Calculated properties

B12 Pu1 in No. 225, +1% uniaxial strain along [001]; HSE12s; calculated energy band gap: 0.00 eV
Ni3 Pd3 V2 in No. 69; optB88-vdW; calculated energy band gap: 0.00 eV
C8H8ClNO6 in P-1; r²SCAN+D3(BJ); calculated energy band gap: 2.82 eV
C1 Cu3 S4 in No. 121, -1% uniaxial strain along [001]; HSE06; calculated energy band gap: 0.00 eV
C8 O4 Te2 in No. 58, +1% biaxial strain in the (001) plane; HSE06+D3; calculated energy band gap: 1.66 eV
As1 Pb1 Rb1 in No. 186; r2SCAN; calculated energy band gap: 0.56 eV
Hf1 Se1 Ta1 Te3 in No. 6, +2% biaxial strain in the (001) plane; r2SCAN; calculated energy band gap: 0.00 eV
Al1 O2 S1 Y1 in No. 99, -2.4% biaxial strain in the (001) plane; HSE06; calculated energy band gap: 4.64 eV
As2 Pd4 Sb2 Zr3 in No. 121, on the lattice of Zr3Ni4Sb2As2; HSE06; calculated energy band gap: 0.00 eV
Mo3VTe8 in Imm2; LDA; calculated energy band gap: 0.00 eV
Fe4 Pd1 Pt1 in No. 216, +1% uniaxial strain along [001]; r²SCAN+rVV10; calculated energy band gap: 0.00 eV
Ag1 F5 Mg2 in No. 63, -2% biaxial strain in the (001) plane; r²SCAN+D4; calculated energy band gap: 2.79 eV
Ag2 Au1 In4 in No. 12; HSE06; calculated energy band gap: 0.00 eV
HfZr2S3Te3 in Cm, at 6 GPa; r²SCAN+D3(BJ); calculated energy band gap: 0.00 eV
C2H12B2N2 in No. 14; LDA; calculated energy band gap: 6.26 eV
O5 Pb1 Sr4 in No. 79; DD-RSH-CAM; calculated energy band gap: 4.51 eV
Ba1 F6 Na1 V1 in No. 149, +0.5% biaxial strain in the (0001) plane; LDA; calculated energy band gap: 0.00 eV
LuVPO in Pmma, +1% biaxial strain in the (100) plane; HSEsol; calculated energy band gap: 1.02 eV
delafossite AgGaO2 in No. 166; GLLB-SC; calculated energy band gap: 1.60 eV; vs experimental value: band gap 2.38 eV (α, delafossite)
Al3 Ir3 Ti2 in No. 166; LDA; calculated energy band gap: 0.00 eV
Ca1 Mn2 N3 in No. 63; PBEsol+DMFT; calculated energy band gap: 0.00 eV
C4 Hf1 Mo1 Ti2 in No. 12; optB86b-vdW; calculated energy band gap: 0.00 eV
Ge2 S1 Te1 in No. 26; HSE06; calculated energy band gap: 0.63 eV
Pt1 S3 Sn1 Te1 in No. 156, +1.6% uniaxial strain along [11-20]; rev-vdW-DF2; calculated energy band gap: 0.00 eV
Co4 Ir3 Ni1 in No. 99, on the lattice of Ir3Co4Pt; optPBE-vdW; calculated energy band gap: 0.00 eV
InAlTeSe2 in Cm; r²SCAN+D3(BJ); calculated energy band gap: 0.96 eV
Cs2 Hf1 Pb1 Se4 in No. 10; r²SCANh; calculated energy band gap: 1.34 eV
O4 Ti1 V1 in No. 113; PBEsol+DMFT; calculated energy band gap: 0.00 eV
L10 CoPt in P4/mmm, +1% uniaxial strain along [001]; r2SCAN; calculated energy band gap: 0.00 eV; vs experimental value: unstrained CoPt (phase not stated): band gap 0 eV (metallic, no gap)
Co4 Ir1 Zr1 in No. 216, +1.5% uniaxial strain along [001]; PBEsol+DMFT; calculated energy band gap: 0.00 eV
Rb2CdGeSe4 in C2; GW (G0W0@r²SCAN); calculated energy band gap: 2.19 eV
In1 Mn2 Rh3 in No. 123, +1.6% uniaxial strain along [001]; LAK; calculated energy band gap: 0.00 eV